Calculated properties

With PBEsol, we obtain for Cu2CdSnS2Se2 [P1] (P1 order with 50% unlike pairs) a total energy with respect to the C2-ordered phase of 13.69 meV atom⁻¹.

Calculations on CuP2MoSe6 [C2/m] with optPBE-vdW (remark: doubtful: it includes the strain energy of another functional's geometry) yield a total energy with respect to the C2-ordered phase of 9.494 meV atom⁻¹.

With PET-OMAD-S (machine-learned potential), we obtain for NbWCu₂Al₄ [C222] (P-4m2 site ordering) a total energy with respect to the C2-ordered phase of 5.053 meV atom⁻¹.

With r2SCAN, we obtain for ordered Ga₀.₅Al₀.₅P₀.₂₅Sb₀.₇₅ [P1] (P1 chemical order, 50% hetero-pairs) a total energy with respect to the C2-ordered phase of 0.016 meV atom⁻¹.

Calculations on YScN2 [R-3m] with r2SCAN yield a total energy with respect to the C2-ordered phase of -7.479 meV atom⁻¹.

Calculations on KAlSeS [P1] with HSE06 yield a total energy with respect to the C2-ordered phase of -1.390 meV atom⁻¹.

With revM06, we obtain for ordered Mg₀.₅Cd₀.₅Te₀.₂₅Se₀.₇₅ [Cm] (remark: doubtful: it includes the strain energy of another functional's geometry) a total energy with respect to the C2-ordered phase of 1.639 meV atom⁻¹.

Calculations on Cu₂ZnSnSe₂Te₂ [P1] (P1 chemical order, 50% hetero-pairs) with SG4 (remark: doubtful: it includes the strain energy of another functional's geometry) yield a total energy with respect to the C2-ordered phase of 47.87 meV atom⁻¹.

Calculations on MgLi₂SiS₂Se₂ [Pm] (Pm chemical order, 58% hetero-pairs) with HSE06 (remark: doubtful: it includes the strain energy of another functional's geometry) yield a total energy with respect to the C2-ordered phase of 3.274 meV atom⁻¹.

Calculations on CuAgCdSiSe2Te2 [Aem2] with HSE06 yield a total energy with respect to the C2-ordered phase of 4.666 meV atom⁻¹.

With HSE06, we obtain for Hf₃TaSiGe [Aem2] (remark: doubtful: it includes the strain energy of another functional's geometry) a total energy with respect to the C2-ordered phase of -2.228 meV atom⁻¹.

With LDA, we obtain for Li₂PbSnS₂Se₂ [P2] (P2 chemical order, 44% hetero-pairs) (remark: doubtful: it includes the strain energy of another functional's geometry) a total energy with respect to the C2-ordered phase of 3.094 meV atom⁻¹.

With HSE06, we obtain for SrAg₂GeS₂Se₂ [P2₁2₁2] a total energy with respect to the C2-ordered phase of 0.299 meV atom⁻¹.

Calculations on ordered AgGaS₀.₅Se₁.₅ [P1] (P1 chemical order, 67% hetero-pairs) with PET-OMat-S (machine-learned potential) yield a total energy with respect to the C2-ordered phase of -0.102 meV atom⁻¹.

With WC, we obtain for Ca₂FeRu₃Si₂P₂ [Ima2] (remark: doubtful: it includes the strain energy of another functional's geometry) a total energy with respect to the C2-ordered phase of -3.764 meV atom⁻¹.

Calculations on ordered AgGaS₀.₅Te₁.₅ [P1] (P1 chemical order, 67% hetero-pairs) with PBEsol yield a total energy with respect to the C2-ordered phase of 0.001 meV atom⁻¹.